crystal & system & functional & remark & core-level Hf 4f7/2 binding energy (from the vacuum level of the adsorbate-free surface, calibrated to one measured line) [eV] \\
\hline
surface-hydroxylated m-HfO2(001) (7.6 OH_br/nm²) & surface Hf atom (bonded to 6 O, and to N of the adsorbate; 1.0 Å below the adsorbate-free surface's top heavy atom) beside the adsorbed product of the step O-H* + Sn(NMe2)4 → O-Sn(NMe2)3* + HNMe2, coverage 0.95 per nm² & HSE06 ΔSCF on r²SCAN+rVV10 geometries & its lab check passed, but had no case like this; its calibration, in a metal, may not carry over; the product may have lower forms; less sure for a transition metal in a compound & 21.35 \\
OH-terminated α-cristobalite SiO2(101) bearing 4.9 single Si–OH groups per square nanometer & Hf atom (in C6H20HfN3O3Zr; bonded to 2 O and 3 N) of the adsorbed product of the step Zr-O-H* + Hf(NMe2)4 → Zr-O-Hf(NMe2)3* + HNMe2 (earlier: ZrCl4 binds at O-H and loses Cl as HCl, then H2O replaces the grafted group's Cl with OH, releasing HCl (three times)), coverage 0.61 per nm² & PBEsol ΔSCF on r²SCAN+rVV10 geometries & its lab check passed, but had no case like this; its calibration, in a metal, may not carry over; the product may have lower forms; less sure for a transition metal in a compound & 20.49 \\